α-MoO3 (Pnma), sheet, 2 layers; vdW-DF-cx; mean electron mass 0.59 m_e
NbVCN (P3m1); GGA-PBEsol (remark: doubtful: it includes the strain energy of another functional's geometry); energy of formation -0.9 eV/atom
chalcopyrite CdSiAs2; GGA-PBEsol; lattice constant a 5.875 Å; lattice constant c 10.96 Å; density 5.096 g/cm³; mean distance to the nearest neighbour 2.430 Å; mean distance from Si to its 4 nearest neighbours 2.366 Å; vs experimental value: a = 5.884, c = 10.882 Å (chalcopyrite, 298 K), density 5.12 g/cm³ (chalcopyrite, from lattice constants)
ordered MoS0.5Se1.5 (P3m1), F_i^0 defect, cell size N_atoms = 24; HSE03 (remark: doubtful); net spin moment of the cell 0.500 μB; largest spin moment on one atom 0.095 μB
K5RbCl6 (C2/m), (010) face, 13.4 Å thick layer; HSE06@PBE; electron affinity 1.2 eV
ZrSi2 (Cmcm), (001) surface, 3.7 Å film; GGA-PBEsol (remark: doubtful); density of states within about 0.2 eV of the Fermi level 0.591 states/eV per atom
NiAs2, (001) film, about 9 Å thick; rev-vdW-DF2; density of states within about 0.2 eV of the Fermi level 0.480 states/eV per atom
AlGaIn2N4 (I-42m), Ga_Al^0 defect, 32-atom supercell, elemental reference states; PET-OMat-S+D3(BJ) (machine-learned potential); defect formation energy 1.8 eV